First-principles data

[HSE06-D3(BJ) on r2SCAN+rVV10 geometries] monolayer PtSe2 supported by a polar CuBiP2S6 monolayer, √3×√3 on 1×1 cells, relative rotation 30°, lattice mismatch taken up by the polar layer, on switching its dipole from away from PtSe2 to toward it (remark: not checked against measurements): change in the electrostatic potential step (vacuum above minus below) = 0.645 V
[HSE06-D3(BJ) on r2SCAN+rVV10 geometries] ML WSe2/ML In2S3 vdW heterostructure (In2S3 in the polar α-In2Se3 phase), 2×2/√3×√3 supercell rotated by 30°, polar layer strained to match, change as the dipole flips from pointing away from WSe2 to pointing toward it (remark: not checked against measurements): change in the electrostatic potential step (vacuum above minus below) = 3.266 V